DFT results

cubic RaPtP [P2₁3] / r²SCAN / density: 10.11 g/cm³ / E_compound − E_competing phases: 22 meV per atom / crystal binding energy relative to isolated atoms: 4.63 eV per atom / density of states at the Fermi level: 0.31 per eV per atom
cubic Cs₂WBr₆ (cesium hexabromotungstate(IV)) [Fm3̄m] / vdW-DF-cx / largest atomic magnetic moment: 1.26 μ_B / spontaneous magnetization: 0.08 T / energy gain of the FM state over the most stable alternative spin configuration: 33 meV per magnetic atom
rhombohedral EuHfN₂(0001) surface [R3̄m] / RPBE / C adsorption energy (RPBE): 3.25 eV
half-Heusler LuAuPb / r²SCAN+rVV10 / cell volume per atom: 24.8 Å3/atom